Calculated properties

Within DFT (PBEsol), La₃Ag₂ in #69 is found to have a volume of 27.5 Å³ per atom.

Within MACE-MPA-0 (machine-learned potential), SrCaRhAgN in Pmmm is found to have a volume of 21.2 Å³ per atom.

FeRh4Ni in Pm was studied in DFT (PBEsol), where its volume equals 12.9 Å³ per atom.

ThCd₂ in #191 was studied in PET-OMat-S (machine-learned potential), where its volume equals 26.0 Å³ per atom.

Within HISS, La₂Ni₃PtSi₃Ge in #115 is found to have a volume of 16.5 Å³ per atom.

Rb₂TeSe₂ in #36 was studied in MACE-MPA-0+D3(BJ) (machine-learned potential), where its volume equals 35.2 Å³ per atom.

TiTa2WN4 in P3m1 was studied in PET-OMat-S (machine-learned potential), where its volume equals 10.5 Å³ per atom.

Nb2VC2 in P4/mbm was studied in hybrid DFT (HSE06), where its volume equals 10.9 Å³ per atom.